Q: What does DFT-PBEsol give for Mn solute at the Σ13(431)[-111] symmetric tilt grain boundary of fcc Cu (1.02 solute atoms per nm²) (remark: the same calculation in r2SCAN missed its lab check)?
A: The most negative segregation energy among the sites, from the most stable site in bulk Cu (negative = attractive) is -0.28 eV.